{"formula": "B2 HoMg(111)/cubic Ge(111) contact", "xc": "r²SCAN+rVV10 with HSE06 band edges", "remark": "this method failed a lab check: a barrier's change between two metals on one substrate; 4f levels left out", "ΦBn [eV]": 0.39, "ΦBp [eV]": 0.28}
{"formula": "single-layer HfSe2/Ti(11-20)", "xc": "r²SCAN+rVV10", "remark": "the sheet didn't stay whole", "unrelaxed interfacial cleavage energy [J m⁻²]": 2.712, "monolayer–substrate separation [Å]": 1.708, "contact work function [eV]": 3.254, "sheet-induced vacuum level shift [eV]": 1.549}
{"formula": "film of cubic ZnSe(100) on orthorhombic Sr2Si(001)", "xc": "r²SCAN+rVV10", "separation work [J m⁻²]": 1.29, "smallest cross-interface atomic separation [Å]": 2.37, "interfacial dipole shift [eV]": 1.61}
{"formula": "W5Si3 on c-BN(110)", "xc": "r²SCAN with HSE06 band edges", "remark": "this method failed its lab check", "ΦBn [eV]": 3.15, "ΦBp [eV]": 2.63}
{"formula": "CuS2 on ZnTe(001)", "xc": "r²SCAN with HSE06 band edges", "remark": "this method failed its lab check", "ΦBn [eV]": 1.93, "ΦBp [eV]": 0.03}
{"formula": "I-42d ZnGeAs2(110) on F-43m AlAs(110)", "xc": "r²SCAN+rVV10", "remark": "not checked against measurements", "VBO (ZnGeAs2 − AlAs) [eV]": 0.64, "CBO (ZnGeAs2 − AlAs) [eV]": -0.43}
{"formula": "In0.5Al0.5As0.5P0.5/InGaP (75% In) heterojunction, pseudomorphic on InP(001)", "xc": "HSE06 with spin–orbit coupling", "CBO (In0.75Ga0.25P − In0.5Al0.5As0.5P0.5) [eV]": -0.398, "VBO (In0.5Al0.5As0.5P0.5 − In0.75Ga0.25P) [eV]": -0.040, "calculated energy gap of In0.5Al0.5As0.5P0.5 [eV]": 1.775, "calculated energy gap of In0.75Ga0.25P [eV]": 1.337}
{"formula": "film of orthorhombic LaRh(010) on trigonal La2O3(0001)", "xc": "r²SCAN+rVV10", "remark": "this method failed a lab check: work of separation", "separation work [J m⁻²]": 0.88}